Compound; Case; Functional; Average Al–C bond length over 4 bonds to the defect Al [angstrom]
4H-carborundum; Al_Si center, polytype 4H, total charge Q = -1, local symmetry C_3v; HSE06 at r2SCAN's lattice; 1.977